Calculated properties

| crystal | space group | case | method | result |
|---|---|---|---|---|
| CsCa2NaCl6 | R3 | on the lattice of NaSr2CsCl6 | r2SCAN meta-GGA | average ε∞ 2.417; orientationally averaged refractive index in the long-wavelength limit 1.555; optical anisotropy Δn (ne − no) -0.001 |
| ZnAgAu2 | Pm | - | HSE06 hybrid DFT | ΔHf -0.11 eV atom⁻¹ |
| Ta5Cr | C2/m | -1% uniaxial strain along [001] | r2SCAN meta-GGA | mean atomic volume 16.9 Å^3/atom |
| ordered Mg0.8Cd0.2Te | I-4m2 | - | TM | me* 0.18 m_0 |